First-principles data

crystal & case & theory & remark & result \\
\hline
Al(MeCp)I2 adsorbed on Al-terminated D023-ZrAl3(110) & - & detailed balance with unit sticking on r²SCAN+rVV10//rev-vdW-DF2 & the same calculation in rev-vdW-DF2 missed its lab check on binding energies; some starts fell apart, so it may be short-lived & log10(k_des/s⁻¹) at 200 °C -7.4; log10(k_des/s⁻¹) at 300 °C -3.0; log10(k_des/s⁻¹) at 400 °C 0.0 \\
CHCOH* on Al/Ru-terminated RuAl(110) & - & detailed balance with unit sticking on r²SCAN+rVV10//rev-vdW-DF2 & the same calculation in rev-vdW-DF2 missed its lab check on binding energies; the slab's lower magnetic state isn't used & log10(k_des/s⁻¹) at 200 °C -21.0; log10(k_des/s⁻¹) at 300 °C -14.2; log10(k_des/s⁻¹) at 400 °C -9.4 \\
Ni(EtCp)2 adsorbed on Ni/Si-terminated NiSi(010) (axes b < a < c) & - & detailed balance with unit sticking on r²SCAN+rVV10//rev-vdW-DF2 & the same calculation in rev-vdW-DF2 missed its lab check on binding energies & log10(k_des/s⁻¹) at 200 °C -4.0; log10(k_des/s⁻¹) at 300 °C 0.3; log10(k_des/s⁻¹) at 400 °C 3.3 \\
CH2CHCCH adsorbed on the Rh (100) facet & - & detailed balance with unit sticking on optB88-vdW//rev-vdW-DF2 & the same calculation in rev-vdW-DF2 missed its lab check on binding energies & log10(k_des/s⁻¹) at 200 °C -22.6; log10(k_des/s⁻¹) at 300 °C -15.3; log10(k_des/s⁻¹) at 400 °C -10.2 \\
AlH2Cl adsorbed on Al/Cu-terminated η2-CuAl(001) (axes b < c < a) & - & detailed balance with unit sticking on r²SCAN+rVV10//rev-vdW-DF2 & the same calculation in rev-vdW-DF2 missed its lab check on binding energies & log10(k_des/s⁻¹) at 200 °C -7.3; log10(k_des/s⁻¹) at 300 °C -3.1; log10(k_des/s⁻¹) at 400 °C -0.2 \\
CO2 adsorbed on Si-terminated HfSi(210) (axes b < c < a) & - & detailed balance with unit sticking on RPBE//rev-vdW-DF2 & the same calculation in rev-vdW-DF2 missed its lab check on binding energies & log10(k_des/s⁻¹) at 200 °C 10.5; log10(k_des/s⁻¹) at 300 °C 11.5; log10(k_des/s⁻¹) at 400 °C 12.2 \\
Al(CH3CH(CH2)CH3)Cl2 adsorbed on Al-terminated Ni2Al3(10-11) & - & detailed balance with unit sticking on RPBE//rev-vdW-DF2 & the same calculation in rev-vdW-DF2 missed its lab check on binding energies & log10(k_des/s⁻¹) at 200 °C 3.0; log10(k_des/s⁻¹) at 300 °C 5.6; log10(k_des/s⁻¹) at 400 °C 7.4 \\
cyclo-C(CO)CHCHCHCH adsorption structure on Ir(100) & - & detailed balance with unit sticking on r²SCAN+rVV10//rev-vdW-DF2 & the same calculation in rev-vdW-DF2 missed its lab check on binding energies & log10(k_des/s⁻¹) at 200 °C -29.5; log10(k_des/s⁻¹) at 300 °C -21.1; log10(k_des/s⁻¹) at 400 °C -15.2 \\
adsorbed SiH2Br2 on the Mo–Si-terminated t-MoSi2(110) surface (t = tetragonal) & - & detailed balance with unit sticking on RPBE//rev-vdW-DF2 & the same calculation in rev-vdW-DF2 missed its lab check on binding energies; some starts fell apart, so it may be short-lived & log10(k_des/s⁻¹) at 200 °C 7.7 \\
CH3N(CH3)CH2C(CH3)O adsorbate on Al/Cu-terminated θ-phase CuAl2(101) & - & detailed balance with unit sticking on optB88-vdW//rev-vdW-DF2 & the same calculation in rev-vdW-DF2 missed its lab check on binding energies & log10(k_des/s⁻¹) at 200 °C -1.8; log10(k_des/s⁻¹) at 300 °C 2.0; log10(k_des/s⁻¹) at 400 °C 4.7 \\
AlH(CH3)2 adsorbate on NiAl(100), Al-terminated & - & detailed balance with unit sticking on r²SCAN+rVV10//rev-vdW-DF2 & the same calculation in rev-vdW-DF2 missed its lab check on binding energies; some starts fell apart, so it may be short-lived & log10(k_des/s⁻¹) at 200 °C -7.5; log10(k_des/s⁻¹) at 300 °C -3.2; log10(k_des/s⁻¹) at 400 °C -0.1 \\
tmeda adsorbed on Co/Si-terminated CoSi2(110) & tmeda: tetramethylethylenediamine & detailed balance with unit sticking on optB88-vdW//rev-vdW-DF2 & the same calculation in rev-vdW-DF2 missed its lab check on binding energies & log10(k_des/s⁻¹) at 200 °C 3.5; log10(k_des/s⁻¹) at 300 °C 6.2; log10(k_des/s⁻¹) at 400 °C 8.1 \\
cyclo[CH(SiH3)CHCHCHCH] adsorbed on Si/Ti-terminated Ti5Si3(0001) & - & detailed balance with unit sticking on r²SCAN+rVV10//rev-vdW-DF2 & the same calculation in rev-vdW-DF2 missed its lab check on binding energies; run without spin, with rev-vdW-DF2's change with spin added; the program warned about an electronic state; some starts fell apart, so it may be short-lived & log10(k_des/s⁻¹) at 200 °C -11.8; log10(k_des/s⁻¹) at 300 °C -6.6; log10(k_des/s⁻¹) at 400 °C -3.0 \\
CHCCHCHCHO adsorbed on the Pt (111) facet & - & detailed balance with unit sticking on r²SCAN+rVV10//rev-vdW-DF2 & the same calculation in rev-vdW-DF2 missed its lab check on binding energies & log10(k_des/s⁻¹) at 200 °C -21.7; log10(k_des/s⁻¹) at 300 °C -14.4; log10(k_des/s⁻¹) at 400 °C -9.3 \\